First-principles data

compound, space group, case, theory, remark, E_surf [J/m^2]
CeS2, P4/nmm, "(100) surface, 4.0 Å film", BEEF-vdW, doubtful: it includes the strain energy of another functional's geometry, 0.1